{"compound": "a free-standing (101) film of 8 cation layers cut from polar orthorhombic (Pca21) Hf0.5Zr0.5O2", "system": "polar axis c, Hf and Zr in alternate planes, with 1 HF taken up on each face per 37 Å² cell", "method": "r²SCAN on r²SCAN+rVV10 geometries", "remark": "not checked against measurements; includes the effect of the field from its faces' net charge; it may have no barrier to the lower form; only metastable", "slab energy in excess of the bulk crystal and free HF at 0 K, divided by the total area of both surfaces [J m⁻²]": 0.682, "relative energy ΔE taking the bulk m-phase (P21/c) and isolated HF at 0 K as zero [meV per cation]": 250.5}
{"compound": "unsupported 2-cation-layer HfO2 (001) slab cleaved from the antipolar Pbca phase", "system": "indexed on a 10.0 × 5.2 × 5.0 Å cell, bare", "method": "PBEsol on r²SCAN+rVV10 geometries", "remark": "not checked against measurements; the film left that phase as it relaxed, and what it became depends on the search", "surface excess energy per unit area relative to the parent crystal, averaged over both sides [J m⁻²]": 1.239, "energy with respect to the bulk monoclinic (P21/c) phase [meV per cation]": 1048.3}
{"compound": "a free-standing (001) film of 8 cation layers cut from polar orthorhombic (Pca21) ZrO2", "system": "polar axis c, with 2 H2O taken up on each face per 27 Å² cell, faces named by its polarization as cut", "method": "one-shot HSE06 on r²SCAN+rVV10 orbitals and geometries", "remark": "not checked against measurements; the film left that phase as it relaxed, and what it became depends on the search", "slab energy in excess of the bulk crystal and free H2O at 0 K, divided by the total area of both surfaces [J m⁻²]": -0.198, "relative energy ΔE taking the bulk m-phase (P21/c) and isolated H2O at 0 K as zero [meV per cation]": 21.2}